At the MACE-MPA-0 (machine-learned potential) level, a neutral Sn vacancy in SnSc2Te4 [R-3m] (28-atom cell, from the pure elements) (remark: doubtful: it includes the strain energy of another functional's geometry) shows a defect formation enthalpy ΔHf of -0.64 eV.
According to r²SCAN, the neutral Mg_{Al} defect in MgInAlO4 [R3m] (28-atom cell, from the pure elements) (remark: doubtful: it includes the strain energy of another functional's geometry) has a defect formation enthalpy ΔHf of 3.34 eV.
According to MACE-MPA-0 (machine-learned potential), the neutral V_{Se} defect (site 6 of 7) in ordered MoS0.25Se1.75 [P3m1] (36-atom cell, from the pure elements) (remark: doubtful: it includes the strain energy of another functional's geometry) has a defect formation enthalpy ΔHf of 2.27 eV.
At the rev-vdW-DF2 level, the neutral V_{C} defect (site 3 of 3) in Al8C3Si3 [P1] (28-atom cell, from the pure elements) (remark: doubtful: it includes the strain energy of another functional's geometry) shows a defect formation enthalpy ΔHf of 1.39 eV.
According to PBEsol, a neutral Ti-on-Zr antisite in ZrTiGe2O8 [Immm] (48-atom cell, from the pure elements) has a defect formation enthalpy ΔHf of 0.62 eV.
According to r²SCAN, the neutral V_{La} defect in Pu2C3-type La2C3 (40-atom cell, La-rich) has a defect formation enthalpy ΔHf of 2.01 eV.
At the PBE+D3(BJ) level, the neutral V_{W} defect in TaNbW2Se8 [P-6m2] (36-atom cell, from the pure elements) shows a defect formation enthalpy ΔHf of 4.93 eV.
At the AM05 level, the neutral Cs_{i} defect in CsCl-type CsH [Pm-3m] (32-atom cell, Cs-rich) (remark: doubtful: it includes the strain energy of another functional's geometry) shows a defect formation enthalpy ΔHf of 3.20 eV.